Ta4ReMo2Ir (Pmmm) by r²SCAN (remark: doubtful: the cell and its end members may not have kept one structure) → E$_{mix}$ (ref. Ta$_4$Mo$_3$Ir and Ta$_4$Re$_3$Ir, both Pmmm) -41.59 meV per atom